Relaxed structures from a DFT study of an Al vacancy near the interface of Al2O3 on Al0.25Ga0.75N(0001)

They can include metastable forms and reference structures, such as a clean host or a free molecule. Learned potentials proposed many of the starting structures, and made any amorphous part.

A periodic cell (Al141Ga112H8N150O158, charge -3), relaxed in HSE06:
569
Lattice="11.037 11.47 0 -11.92 11.47 0 -0.3357 -0.4538 23.5157" pbc="T T T"
N 3.045 12.361 0.022
N 5.131 14.653 0.043
N 0.347 21.567 0.038
N 2.539 4.015 0.091
N -0.52 4.79 0.137
N -3.633 5.493 0.075
N 0.801 10.095 0.069
N 2.085 15.475 0.13
N -0.968 16.269 0.137
N -4.075 16.972 0.069
N 0.343 1.675 0.166
N 4.712 6.301 0.209
N -4.551 8.586 0.186
N 6.918 8.6 0.191
N -7.513 9.324 0.235
N -0.088 13.158 0.215
N -3.201 13.87 0.162
N 8.278 13.868 0.162
N 4.269 17.765 0.215
N 1.736 7.085 0.292
N -1.435 7.842 0.332
N 3.945 9.335 0.261
N -2.363 10.922 0.333
N 9.108 10.923 0.333
N -5.367 11.606 0.252
N 6.088 11.638 0.329
N 1.295 18.563 0.3
N -1.876 19.323 0.332
Al -6.723 12.928 0.734
Al 4.729 12.933 0.738
Ga 1.735 13.657 0.738
Ga -4.59 15.19 0.71
Ga 6.911 15.188 0.701
Ga -0.982 2.986 0.779
Ga 1.241 5.236 0.836
Ga -1.9 5.993 0.825
Ga -4.939 6.768 0.793
Ga -8.902 10.648 0.81
Ga 2.563 10.626 0.769
Ga -0.529 11.342 0.82
Ga -9.734 13.644 0.772
Ga -1.457 14.479 0.773
Ga -7.606 15.924 0.768
Ga 3.877 15.944 0.781
Ga 0.781 16.744 0.826
Ga -2.353 17.483 0.824
Ga -5.383 18.236 0.789
Ga -0.949 22.819 0.816
Al 3.485 7.572 0.86
Ga 0.358 8.349 0.864
Ga -2.814 9.094 0.91
Ga 8.67 9.099 0.91
Al -5.818 9.845 0.861
Al 5.664 9.838 0.872
Al -3.666 12.186 0.896
Al 7.843 12.19 0.895
Al 3.046 19.07 0.878
Ga -0.075 19.855 0.884
N -6.462 12.945 2.531
N 1.969 2.343 2.611
N -8.989 10.454 2.645
N -1.019 2.975 2.721
N 4.315 4.502 2.721
N -4.954 6.796 2.746
N 6.516 6.811 2.743
N 3.396 7.572 2.745
N -5.809 9.889 2.745
N 2.552 10.673 2.729
N 4.722 12.863 2.68
N 1.708 13.642 2.711
N -1.407 14.445 2.719
N -4.502 15.239 2.693
N 6.934 15.2 2.696
N 3.869 15.949 2.736
N 1.226 5.352 2.774
N -1.871 6.014 2.775
N 0.389 8.325 2.804
N -2.75 9.084 2.825
N 8.711 9.094 2.826
N 5.652 9.895 2.757
N -0.517 11.373 2.759
N 10.931 11.37 2.754
N -3.626 12.132 2.772
N 7.785 12.152 2.771
N 0.793 16.772 2.774
N -2.315 17.491 2.774
N 2.972 18.992 2.755
N -0.087 19.753 2.815
Ga 0.4 1.705 3.343
Ga 2.542 3.939 3.333
Ga -7.637 9.414 3.343
Al -5.432 11.685 3.313
Al 6.057 11.653 3.345
Al 2.996 12.404 3.343
Ga -3.212 13.944 3.343
Ga -6.302 14.619 3.294
Ga 5.187 14.663 3.328
Ga -0.518 4.733 3.374
Ga -3.649 5.504 3.362
Ga 4.746 6.269 3.353
Al 1.676 7.057 3.383
Ga -1.412 7.803 3.387
Ga -4.539 8.592 3.407
Ga 6.948 8.581 3.412
Ga 3.866 9.366 3.354
Ga -10.638 10.14 3.394
Ga 0.81 10.122 3.405
Ga -2.306 10.886 3.399
Ga 9.172 10.896 3.396
Ga -0.086 13.173 3.359
Ga 8.278 13.949 3.36
Ga 2.101 15.453 3.351
Ga -0.98 16.225 3.384
Ga -4.092 16.981 3.364
Ga 4.309 17.752 3.359
Al 1.241 18.533 3.377
Ga -1.858 19.28 3.392
N -5.394 11.649 5.237
N 6.072 11.649 5.249
N 0.293 1.725 5.32
N -2.711 2.478 5.326
N 2.537 3.993 5.303
N -0.556 4.708 5.347
N -3.67 5.543 5.321
N -6.681 6.305 5.324
N 4.791 6.318 5.317
N 1.661 7.049 5.287
N -1.444 7.838 5.343
N -7.639 9.38 5.312
N 3.836 9.391 5.309
N 2.959 12.369 5.263
N -0.131 13.194 5.321
N -3.141 13.948 5.316
N -6.276 14.692 5.276
N 5.196 14.682 5.29
N 2.099 15.446 5.308
N -0.997 16.179 5.349
N -4.112 17.021 5.323
N 1.221 18.504 5.286
N -1.897 19.306 5.349
N -4.491 8.562 5.365
N 6.982 8.565 5.367
N -10.667 10.119 5.357
N 0.825 10.132 5.354
N -2.299 10.835 5.358
N 9.165 10.84 5.356
N -8.533 12.364 5.606
Ga 2.105 2.181 5.919
Al -0.974 2.953 5.94
Ga -4.068 3.734 5.92
Ga 4.313 4.49 5.878
Ga 1.226 5.249 5.94
Ga -1.872 6.022 5.918
Al -4.95 6.81 5.91
Al 6.524 6.804 5.91
Ga -8.047 7.593 5.908
Ga 3.428 7.578 5.915
Ga 0.345 8.329 5.939
Al -2.749 9.086 5.93
Al 8.732 9.089 5.933
Ga -5.861 9.885 5.903
Ga 5.629 9.868 5.915
Al -8.932 10.644 5.934
Al 2.549 10.632 5.928
Ga -3.65 12.15 5.912
Ga 7.845 12.15 5.924
Ga -6.782 12.893 5.865
Ga 4.731 12.899 5.903
Ga 1.649 13.665 5.946
Al -1.427 14.43 5.941
Ga -4.523 15.199 5.904
Ga 3.875 15.979 5.894
Ga 0.777 16.731 5.948
Ga -2.323 17.498 5.923
Ga -0.098 19.807 5.93
Ga -0.076 -0.074 5.954
Ga -0.535 11.391 5.964
N 4.268 4.499 7.837
N -4.945 6.806 7.805
N 6.53 6.81 7.804
N -2.725 9.098 7.833
N 8.748 9.099 7.835
N 2.567 10.609 7.832
N 3.826 15.96 7.84
N -0.063 -0.052 7.93
N -0.994 2.909 7.864
N -4.048 3.702 7.879
N 1.247 5.238 7.933
N -1.862 6.013 7.867
N -8.043 7.609 7.876
N 3.431 7.626 7.877
N 0.347 8.321 7.894
N -5.892 9.876 7.869
N 5.582 9.878 7.868
N -8.929 10.55 7.871
N -0.495 11.421 7.927
N -3.625 12.174 7.885
N 7.837 12.176 7.891
N -6.717 12.926 7.883
N 4.715 12.915 7.859
N 1.616 13.697 7.929
N -1.42 14.376 7.86
N -4.478 15.177 7.871
N 0.808 16.693 7.933
N -2.304 17.481 7.87
N -0.103 19.775 7.893
N 2.024 2.258 7.967
Ga -6.721 6.296 8.411
Ga 4.755 6.291 8.41
Ga -4.522 8.624 8.431
Ga 6.96 8.617 8.437
Ga -8.526 12.389 8.386
Al -3.175 13.921 8.449
Ga -6.291 14.704 8.434
Ga 5.183 14.705 8.44
Al 0.328 1.694 8.539
Al -2.733 2.451 8.456
Al 2.567 3.971 8.478
Ga -0.569 4.716 8.496
Ga -3.637 5.525 8.464
Ga 1.677 7.053 8.504
Ga -1.423 7.793 8.501
Al -7.622 9.369 8.474
Al 3.856 9.377 8.469
Ga -10.673 10.088 8.539
Ga 0.808 10.097 8.535
Ga -2.285 10.889 8.492
Ga 9.198 10.888 8.495
Ga -5.416 11.667 8.499
Ga 6.059 11.662 8.5
Ga 2.952 12.392 8.509
Al -0.114 13.162 8.539
Al 2.128 15.441 8.477
Ga -1.015 16.189 8.499
Ga -4.081 16.99 8.461
Ga 1.237 18.526 8.5
Ga -1.864 19.261 8.501
N -2.707 2.471 10.345
N -6.708 6.275 10.338
N 4.77 6.282 10.338
N -3.142 13.945 10.338
N 2.655 3.992 10.401
N -3.668 5.536 10.419
N -4.536 8.696 10.374
N 6.937 8.7 10.376
N -7.615 9.406 10.379
N 3.853 9.416 10.37
N -2.26 10.883 10.446
N 9.211 10.883 10.45
N -8.55 12.358 10.444
N 5.16 14.739 10.381
N -6.314 14.75 10.383
N 2.21 15.449 10.393
N -4.109 17.009 10.418
N 0.294 1.679 10.504
N -0.606 4.699 10.478
N 1.693 7.029 10.489
N -1.416 7.76 10.454
N -10.634 10.04 10.514
N 0.852 10.045 10.506
N -5.447 11.672 10.476
N 6.016 11.676 10.466
N 2.925 12.362 10.484
N -0.138 13.153 10.497
N -1.044 16.169 10.477
N 1.253 18.497 10.484
N -1.86 19.229 10.456
Ga -4.075 3.717 10.914
Ga 1.233 5.196 10.889
Ga -4.518 15.186 10.911
Ga 0.791 16.672 10.884
Ga 2.095 2.218 11.021
Al -1.022 2.931 11.036
Al 4.383 4.563 10.986
Ga -4.974 6.869 10.954
Ga 6.505 6.867 10.955
Ga -7.982 7.598 10.968
Ga 3.496 7.596 10.967
Ga -2.73 9.108 10.992
Ga 8.748 9.107 10.996
Al -5.881 9.909 10.988
Al 5.594 9.908 10.985
Ga -6.807 12.981 10.989
Ga 4.681 12.983 11.025
Al -1.465 14.404 11.037
Al 3.94 16.031 10.984
Ga 0.34 8.254 11.142
Al -8.921 10.612 11.087
Al 2.553 10.602 11.11
Ga -3.636 12.163 11.05
Ga 7.84 12.157 11.051
Ga 1.641 13.702 11.062
Ga -0.101 19.727 11.142
Ga -1.94 6.009 11.167
Ga -11.979 11.287 11.178
Ga -0.502 11.286 11.178
Ga -2.383 17.481 11.166
H -3.56 12.21 12.59
H 7.864 12.188 12.592
O 1.138 4.98 12.724
O -4.877 7.346 12.724
O 6.607 7.348 12.724
O -6.139 9.903 12.734
O 5.335 9.909 12.729
O -4.582 14.84 12.749
O 0.716 16.458 12.718
O -7.599 7.476 12.774
O 3.884 7.485 12.773
O -2.408 8.962 12.819
O -7.174 13.486 12.837
O 4.297 13.488 12.85
O 6.891 14.839 12.751
O -7.186 16.232 12.76
O 4.29 16.225 12.755
O -2.847 20.428 12.822
O -1.074 2.972 12.868
O -8.884 10.791 12.9
O 2.593 10.788 12.91
O -1.514 14.445 12.867
O 1.888 2.414 12.976
O -2.476 6.117 13.008
O -0.238 10.724 12.989
O 1.437 13.897 12.989
O -2.913 17.581 13.008
O -0.687 22.194 12.992
O 0.235 7.873 13.05
O -0.204 19.341 13.052
Al 0.531 3.523 13.645
Al -3.32 7.651 13.552
Al -6.228 14.844 13.621
Al 5.249 14.85 13.627
Al -3.754 19.115 13.555
Al -2.72 2.853 13.745
Al -6.155 8.292 13.691
Al 5.331 8.294 13.692
Al -3.166 14.315 13.744
Al 0.069 15.032 13.663
Al 3.997 6.045 13.795
Al 0.829 6.364 13.784
Al -7.313 10.732 13.83
Al 4.168 10.734 13.833
Al 3.553 17.508 13.795
Al 0.395 17.837 13.782
Al -0.903 9.191 13.941
Al -1.339 20.665 13.941
Al -8.583 13.617 13.969
Al 2.883 13.628 13.984
Al -10.337 11.155 14.18
Al 1.14 11.15 14.188
O -0.378 5.387 14.613
O 2.411 6.17 14.641
O -3.227 12.748 14.627
O 8.247 12.75 14.615
O -0.806 16.818 14.592
O 1.97 17.633 14.646
Al -2.152 5.713 14.798
O -4.51 8.561 14.751
O 6.973 8.562 14.751
O -6.377 11.868 14.819
O 5.106 11.87 14.817
Al -2.587 17.173 14.796
O -6.371 6.774 14.911
O 5.108 6.784 14.912
O -7.232 9.302 14.866
O 4.251 9.308 14.867
O -7.761 14.975 14.852
O 3.712 14.989 14.851
O 0.438 0.807 15.046
O -2.458 3.96 15.046
O -1.895 7.614 14.989
O -8.819 12.154 14.994
O 2.662 12.157 14.997
O -2.895 15.422 15.045
O -2.324 19.07 14.989
O 0.752 9.649 15.126
O -1.996 10.197 15.111
O 9.481 10.196 15.111
O 0.002 12.268 15.06
O -5.222 14.376 15.081
O 6.251 14.379 15.086
O 0.305 21.124 15.123
Al 9.729 11.918 15.246
Al -1.749 11.917 15.258
O 0.834 3.356 15.384
Al -4.875 12.551 15.435
Al 6.608 12.553 15.434
O 0.404 14.817 15.395
O -3.96 5.851 15.537
O -4.398 17.318 15.531
Al -3.464 9.538 15.834
Al 8.018 9.536 15.837
Al -4.968 7.24 16.006
Al 6.516 7.239 16.006
Al -3.977 4.137 16.183
Al -4.417 15.604 16.183
Al -0.12 4.745 16.321
Al -0.559 16.205 16.325
Al 2.361 6.344 16.414
O -4.201 11.005 16.4
O 7.275 11.004 16.399
Al -7.41 12.223 16.364
Al 4.077 12.222 16.358
Al 1.917 17.815 16.417
Al 0.549 1.928 16.548
Al -7.449 9.024 16.558
Al 4.032 9.028 16.557
Al 0.114 13.395 16.556
Al -7.56 15.317 16.596
Al 3.915 15.324 16.594
O -8.968 8.097 16.716
O 2.517 8.098 16.722
O -1.176 1.29 16.761
O -1.736 5.7 16.82
Al 0.991 9.106 16.775
O -1.604 12.752 16.777
O -2.17 17.157 16.806
Al 0.544 20.581 16.772
O 0.749 6.136 16.871
Al -1.836 7.478 16.915
O 0.301 17.607 16.859
Al -2.272 18.938 16.914
O -3.494 8.176 16.978
O -5.761 12.798 17.035
O 5.719 12.796 17.034
O -3.932 19.636 16.973
O 3.384 13.73 17.146
O -6.169 7.937 17.218
O 5.316 7.952 17.219
O -8.096 13.73 17.162
O -5.979 15.879 17.237
O 5.493 15.876 17.238
O 3.279 5.114 17.274
O -0.671 8.78 17.3
O -7.519 10.653 17.291
O 3.954 10.66 17.297
O 2.828 16.578 17.281
O -1.118 20.249 17.3
O -0.206 3.41 17.538
O -0.638 14.874 17.548
O -2.983 3.703 17.661
O -3.417 15.169 17.661
Al -1.859 2.387 17.945
Al -4.749 11.747 17.928
Al 6.734 11.747 17.926
O -10.442 12.776 17.97
O 1.066 12.782 17.988
Al -2.301 13.851 17.952
O -9.919 9.799 18.354
O 1.565 9.802 18.361
Al -2.397 5.243 18.556
O -3.423 12.567 18.64
O 8.053 12.576 18.639
Al -2.832 16.714 18.556
Al 2.842 13.71 18.832
O -2.197 18.577 18.848
O -1.753 7.133 18.862
Al -6.415 7.581 18.947
Al 5.068 7.592 18.944
Al -8.599 13.723 18.869
Al -1.201 9.201 18.984
Al -1.641 20.686 18.983
O -5.573 10.696 19.081
O 5.902 10.709 19.087
Al -10.393 11.391 19.09
Al 1.079 11.383 19.101
Al -6.018 16.03 19.07
Al 5.45 16.016 19.065
O 2.112 3.594 19.193
Al 2.933 5.223 19.243
O -7.744 8.725 19.235
O -2.796 10.017 19.204
O 8.674 10.021 19.192
Al -7.399 10.566 19.219
Al 4.083 10.571 19.219
O -0.634 10.918 19.191
O 1.665 15.058 19.211
Al 2.485 16.69 19.25
O -1.078 22.395 19.188
Al 0.281 3.374 19.327
O 4.651 5.93 19.278
O 3.739 8.737 19.253
Al -0.166 14.841 19.339
O 4.206 17.384 19.287
O 1.688 6.567 19.354
O -8.522 11.991 19.432
O 1.243 18.028 19.352
O -0.924 2.071 19.474
O -0.828 4.857 19.457
Al 1.943 8.367 19.532
O 2.955 11.995 19.468
O -1.359 13.531 19.48
O -7.115 14.68 19.535
O 4.348 14.662 19.539
O -1.265 16.318 19.47
Al 1.498 19.837 19.526
O -3.945 5.114 19.576
Al -2.076 11.859 19.571
Al 9.405 11.869 19.567
O -4.374 16.596 19.57
Al -0.186 6.57 19.693
Al -4.368 9.595 19.723
Al 7.109 9.61 19.733
Al -0.63 18.042 19.693
O -4.983 8.006 19.798
O 6.49 8.022 19.808
O -0.327 19.887 19.946
O 0.121 8.424 19.958
O -10.33 11.121 20.997
O 1.142 11.123 21.019
O 0.547 3.552 21.198
O 3.055 5.042 21.156
O -7.508 10.523 21.161
O 3.976 10.531 21.191
O -5.19 13.503 21.19
O 6.275 13.489 21.226
O 0.103 15.012 21.22
O 2.608 16.505 21.174
O -9.431 8.585 21.333
O 2.048 8.593 21.346
O -2.637 11.994 21.292
O 8.833 11.996 21.284
O -8.529 13.671 21.368
O 2.954 13.673 21.426
Al 4.784 14.332 21.445
O -6.121 16.181 21.398
O 5.347 16.156 21.421
O -2.537 3.768 21.482
Al -3.887 5.041 21.531
O -0.677 6.276 21.451
O -4.237 9.661 21.488
O 7.228 9.681 21.498
Al -6.684 14.336 21.457
O -2.977 15.243 21.483
Al -4.326 16.523 21.532
O -1.122 17.75 21.452
O -3.464 6.838 21.604
O -6.659 7.553 21.577
O 4.815 7.565 21.594
O -1.46 9.193 21.62
Al 0.471 9.518 21.639
Al -8.747 11.842 21.582
Al 2.734 11.845 21.561
O -3.905 18.323 21.605
O -1.918 20.666 21.594
Al 0.038 20.999 21.641
Al 2.241 3.558 21.751
Al -0.88 4.457 21.757
Al -4.859 7.986 21.766
Al 6.62 7.996 21.768
Al -3.594 13.514 21.79
Al 7.889 13.511 21.792
Al 1.794 15.031 21.767
Al -1.328 15.937 21.752
Al 4.465 5.815 21.866
Al -7.814 8.925 21.912
Al 3.666 8.924 21.916
Al 4.021 17.287 21.872
Al -1.856 7.453 22.025
Al -2.738 10.392 22.037
Al 8.743 10.396 22.037
Al -2.294 18.935 22.027
H -0.017 1.186 22.665
H -5.656 11.09 22.749
H -0.434 12.684 22.712
H 1.371 6.646 22.789
H 5.787 11.163 22.822
H 0.93 18.143 22.798
N -8.758 11.909 23.511
N -6.679 14.221 23.492
